| Crystal | Symmetry | Case | Theory | Remark | Result |
|---|---|---|---|---|---|
| rutile SnO2 | P42/mnm, no. 136 | oxygen vacancy (V_O), N↑ − N↓ equivalent to 0 μB at q = +2 and 1 μB at q = +1 | r²SCAN | such values missed their lab check | ΔE_rel at q = +2, initial geometry q = +1 0.84 eV; Huang–Rhys factor S for relaxation in charge state +2 from the geometry of charge state +1 28; 1D effective phonon energy ħΩ, charge +2, +2/+1 CCD 23 meV; 1D effective phonon energy ħΩ, charge +1, +2/+1 CCD 20 meV; luminescence band width at 0 K for capture of a hole by the defect with charge +1 0.45 eV |
| diamond cubic Si | - | platinum-tin pair (Pt_Si–Sn_Si), charge -1, spin 1/2, about C1 symmetry, nucleus: Si with 4 Si at 2.36 to 2.37 Å, 3.83 Å from the atom with the most spin, mean of 2 alike | PBEsol on HSE06 geometries | not a gapped ground state in this method; sensitive to the k-mesh; rough, as it's sensitive to the k-mesh; the isotropic part lacks core polarization | ²⁹Si Fermi contact term -18.3 MHz; axial component b of the ²⁹Si hyperfine tensor (A∥ = a + 2b) -1.37 MHz |
| cubic InP | F-43m, no. 216 | indium-on-phosphorus antisite defect (In_P), charge 0, spin 1, about C3v symmetry, nucleus: P with 4 In at 2.55 to 2.56 Å, 8.37 Å from the atom with the most spin, mean of 6 alike | HSE06 | - | Voronoi spin population of the atom 0.017 electrons; local s-channel spin population (PAW-sphere projection) 0.001 electrons; atomic p spin population ρp (PAW sphere) 0.010 electrons |
| amorphous In-Ga-Zn-O (In:Ga:Zn = 2:3:1) | - | Ga atom (bonded to 5 O; 2.40 Å from the defect) at interstitial H (charge -1; as a hydroxyl; nearest metals Ga at 2.4 Å, Ga at 2.5 Å, In at 2.6 Å, Ga at 2.7 Å and In at 2.9 Å) | LAK on r²SCAN geometries | such values missed their lab check; a learned potential made the glass; it may ionize in a larger cell; metals trap two of the electrons, and in HSE06 such forms are almost never as stable as charge +1 | ⁷¹Ga QCC (C_Q) -21.6 MHz |
| pre-reaction complex of the gas-phase oxygen-atom transfer IrCl3 + N2O → IrOCl3 + N2 | - | triplet spin state | PBE0-D3(BJ)//ωB97X-D3(BJ) | not checked against measurements; strong spin-orbit coupling is left out | H_rel (298 K, separated reactants as zero) -32.8 kJ mol⁻¹ |
| Y/Al(100) (single adatom) | - | - | RPBE | the same calculation in r2SCAN+rVV10 missed its lab check on barriers | activation energy for adatom hopping along the easiest direction 0.433 eV; barrier for replacement of a surface-layer atom by the adatom (exchange process) 0.258 eV |
| O_i near the a-Al2O3/a-In3GaZn2O8 interface | - | 6.2 Å into amorphous In3GaZn2O8 from interface 2, bonded to 1 In + 2 O at charge +2 and to 2 In + 1 Zn at charge -2 | HSE06 | one site in one model; not converged with the cell's size; this method missed its lab check | thermodynamic charge-state transition energy (+2/0) measured from the valence band top of amorphous In3GaZn2O8 1.07 eV; separation between the amorphous In3GaZn2O8 conduction-band edge and the +2/0 trap level, EC − Et 1.19 eV; thermodynamic charge-state transition energy (+2/0) measured from the valence band top of amorphous Al2O3 1.54 eV; separation between the amorphous Al2O3 conduction-band edge and the +2/0 trap level, EC − Et 3.90 eV |
| Ca1 F2 | Fm-3m, no. 225 | oxygen-fluorine pair (O_F–F_i), charge -1, C3v symmetry, local vibrational mode: the 2nd highest of 3, 2-fold degenerate | r²SCAN | may lie within the host's longitudinal optical band | vibrational frequency in the harmonic approximation 452 cm^-1; harmonic vibrational wavenumber (fewer displacements, as in the comparison of functionals) 459 cm^-1 |
| wet-etch step in which aqueous HF2⁻ breaks the In-O bond of the In2O3 cluster model In(OH)2(H2O)-OIn(OH)2(H2O) | - | 1 M etchant, 3 more waters treated explicitly, bond from the metal to the incoming group forms first | LC-ωPBE-D3(BJ)/SMD//B3LYP-D4 | this method missed its lab check; the change with temperature is unreliable; the metal has fewer neighbors than in many solids, so may react far more easily than its film; the metal may hold too few waters; ωB97M-V's barriers on metals are below measured ones; forms with a further bridge, which can be much lower, were left out | log10 of the Eyring rate constant per bond (s⁻¹) at 80 °C and 1 M etchant 7.6 |
| copper (100) (clean starting surface, added chlorine coverage 3.9 nm⁻²) | - | recoil ejection of Cu from the surface, out-of-plane outward kick to Cu, surface bonds 8 Cu-Cu and 1 Cu-Cl, 1.69 Å below the highest atom, 1.01 nm² cell, T 0 K | PBEsol on r²SCAN geometries | the same calculation in r2SCAN missed its lab check on differences between elements' cohesive energies | unrelaxed removal energy of neutral Cu (all atoms fixed) 4.66 eV |
| Ti replacing Si at the (111) twin boundary in NiSi with the MnP structure | - | energetically preferred site, 1.14 nm² of boundary area per solute atom | r²SCAN | - | nearest Ni neighbour distance from the Ti solute 2.38 Å; nearest Si neighbour distance from the Ti solute 2.71 Å; Bader charge of the Ti solute 1.45 e; Voronoi volume of the Ti solute 13.7 Å3 |
| rhombohedral perovskite LaAlO3 | - | calcium-calcium pair (Ca_La–Ca_La), minimum-energy configuration at every charge state | HSE06 | rough, as the host's stress is far from linear; one charge would lose its carrier to a band; not checked against measurements | d(ET − EV)/dp, +1/0 level 18 meV/GPa; pressure coefficient of EC − ε(+1/0) -27 meV/GPa |
| amorphous In-Zn oxide (In:Zn = 2:1) | - | In atom (bonded to 5 O; 2.66 Å from the defect) at interstitial H (charge +1; as a hydroxyl; nearest metals Zn at 2.3 Å, In at 2.6 Å, In at 2.7 Å, In at 2.8 Å and In at 3.0 Å) | HSE06 on r²SCAN geometries | such values missed their lab check, which had only other elements; a learned potential made the glass; the sign means little, as η is near 1 | ¹¹⁵In C_Q 221 MHz |
| N1 Ta2 | P-3m1, no. 164 | freestanding 1.17-nm-thick (01-11)-oriented thin film, 15-atomic-layer slab, both surfaces Ta-terminated, unrelaxed spacing of 0.18 Å to the subsurface N layer, T = 300 K, transport along [11-2-3] | PBEsol + non-self-consistent spin-orbit coupling on rescaled r²SCAN geometries | not checked against measurements | width-normalized ballistic conductance 7.60 G₀/nm; ballistic conductance per unit cross-sectional area 0.505 ×10¹⁵ S/m²; specific ballistic conductance (G/A) divided by its bulk value 0.629; conductivity normalised by its bulk value at the same constant τ 0.334 |
| wurtzite GaN | P63mc | Pd on Ga's site, charge +1, spin 1, about C3v symmetry, nucleus: N with 1 Pd at 1.97 Å and 3 Ga at 2.00 Å, 1.97 Å from the atom with the most spin | PBEsol on HSE06 geometries | - | a_iso(¹⁴N) 1.32 MHz; ¹⁴N anisotropic hyperfine constant b (A∥ = a + 2b) -1.00 MHz; e²Qq/h (¹⁴N) 3.39 MHz; Voronoi spin population of the atom 0.059 electrons |
| adsorbed P(CH3)3 splitting into adsorbed P(CH3)2 and CH3 on the η2-CuAl(001) slab (Al/Cu-terminated, axes b < c < a) | - | - | optB88-vdW//rev-vdW-DF2 | not checked against measurements | ΔE of reaction with adsorbates at infinite separation -0.68 eV |